Calculated properties

CuAl2-type In$_2$Ag, Y-for-Ag substitution, with 12.5% yttrium / r2SCAN meta-GGA / mean distance from the doped site to its 10 nearest neighbours: 3.183 Å / change in volume per atom: 3.405 %
La2RhAl4Ge2 (I4/mmm), (100) surface, 4.3 Å film / r2SCAN meta-GGA / theoretical band gap: 0.00 eV
Ba3FeO4 (R-3c), neutral O vacancy (next to 1 Fe), 32-atom cell, from the pure elements / DFT (PBEsol) / formation energy: 4.81 eV
PbRb$_2$Te$_2$ (Ibam) / SCAN+rVV10 / theoretical widest gap near the Fermi level: 1.609 eV / theoretical gap between filled and empty levels: 1.609 eV
MgSn2O3 (Pmmn), neutral Mg interstitial, 24-atom cell / r²SCAN+D3(BJ) / theoretical widest gap near the Fermi level: 0.896 eV / theoretical gap between filled and empty levels: 0.896 eV
Rh$_4$Ir$_5$ (I4/mmm) / DFT (PBEsol) / elastic constant C33: 567.6 GPa / elastic constant C44: 251.2 GPa / Poisson's ratio (Hill average): 0.247 / longitudinal speed of sound in a polycrystal: 5.860 km/s / transverse speed of sound in a polycrystal: 3.398 km/s / elastic Debye temperature: 468.2 K
RhTi$_7$ (Immm), (100) surface, 7.7 Å thick layer / r2SCAN meta-GGA / mean distance to the nearest neighbour: 2.635 Å / distance between the film's outermost nuclei: 6.040 Å / shortest distance between two atoms: 2.449 Å
AlZnZr$_2$ (Amm2), (010) surface, 6.7 Å thick layer / DFT-LDA / work function: 3.65 eV
GaIr$_2$TiLa (I$\bar{4}$m2), (100) surface, 6.1 Å thick layer / r2SCAN meta-GGA / mean distance to the nearest neighbour: 2.603 Å / distance between the film's outermost nuclei: 4.036 Å / shortest distance between two atoms: 2.411 Å
AlCs$_2$F$_5$ (P4/mmm) / MGGAC / hole mass (harmonic mean over directions): 4.979 m_e
Ag5F3Br2 (C2/m), (100) surface, 10.3 Å film / HSEsol+SOC / electron affinity: 5.21 eV
Zr$_2$CaTeO$_8$ (Cmmm) / HSE06 hybrid DFT / theoretical widest gap near the Fermi level: 4.040 eV / theoretical gap between filled and empty levels: 4.040 eV
Sc4Te4Se (C2/m), (110) surface, 7.5 Å film / HSE06 hybrid DFT / theoretical band gap: 0.00 eV
Pt2Si3 (P63/mmc) / v2-sregTM / density of states within about 0.4 eV of the Fermi level: 0.278 states/eV per atom
TiNb$_3$Hf$_3$C$_7$ (Cm), neutral C vacancy (site 5 of 7), 42-atom supercell, elemental reference states / HSE06 hybrid DFT (remark: doubtful: it includes the strain energy of another functional's geometry) / formation energy: 0.20 eV
BaNa$_4$As$_2$ (R$\bar{3}$m) / HSE06 hybrid DFT / theoretical smallest direct gap: 1.211 eV
NiCaSi$_3$ (I4mm), neutral Si vacancy (5-fold site), 25-atom supercell, elemental reference states / DFT-LDA (remark: doubtful: it includes the strain energy of another functional's geometry) / formation energy: 1.46 eV
InCa$_3$N$_3$ (P6$_3$/m), neutral In vacancy, supercell size: 28 atoms / PBEsol+D3(BJ) (remark: doubtful) / theoretical widest gap near the Fermi level: 0.363 eV
Nb$_3$Ta$_4$ (P6/mmm) / PET-MAD-S 1.6 (machine-learned potential) / volume: 18.4 Å³ per atom
CuBiO3 (P21/c) / DFT (PBEsol) / bulk modulus: 41 GPa
Cr2Ir3Rh9Pd2 (Fmm2) / PET-OMat-S (machine-learned potential) / formation energy: -0.05 eV per atom
GaInNAs (Cm), neutral O interstitial, 32-atom supercell, elemental reference states / r²SCAN+D4 / formation energy: -1.70 eV
Nb$_2$CaO$_6$ (C2/m), (010) surface, 7.6 Å thick layer / DFT (PBEsol) / surface energy: 0.86 J/m²
Sr2RhPd3In4 (C222), Cd substituting for In (site 2 of 3), 1 in 12 / r2SCAN meta-GGA / density of states within about 0.4 eV of the Fermi level: 0.489 states/eV per atom